crystal, symmetry, case, theory, result
Sc2Au4ZnGa(10-10) surface, R-3m, 6.6 Å film, PBEsol, γ_surf 1.25 J/m²
SrAg2GeSi, I4mm, -, r2SCAN, mean density of states in a window of roughly ±0.4 eV centred on EF 0.300 states/eV per atom
SrNi4O8, R-3m, "Al incorporated on the O sublattice (site 2 of 2), 1 in 16", PBEsol, mean density of states in a window of roughly ±0.4 eV centred on EF 0.470 states/eV per atom; spin polarization P close to the Fermi level 27.02 %; total spin moment ms of the cell 6.981 μB; largest atomic spin magnetic moment 1.206 μB
Co2Cu2Al3, I4mm, "neutral Co on the Cu site (next to 5 Al, 5 Co and 4 Cu), 35-atom cell", PBEsol, mean density of states in a window of roughly ±0.4 eV centred on EF 0.578 states/eV per atom; spin polarization P close to the Fermi level -12.74 %; total spin moment ms of the cell 0.900 μB; largest atomic spin magnetic moment 1.048 μB
PtAg3, Pm-3m, -, sX-LDA, mean density of states in a window of roughly ±0.4 eV centred on EF 0.201 states/eV per atom
B2 UAs(1 1 0) surface, -, 7.3 Å film, LDA, mean density of states in a window of roughly ±0.2 eV centred on EF 2.869 states/eV per atom; spin polarization P close to the Fermi level 75.83 %; largest atomic spin magnetic moment 2.343 μB
Sc6SbSe5, C2/m, -, PBEsol, lowest zone-centre optic mode frequency (negative when imaginary) 73.22 cm^-1
CdZn4S3Se2(1 0 0) surface, I-4m2, 3.9 Å film, HSE06, calculated bandgap 3.04 eV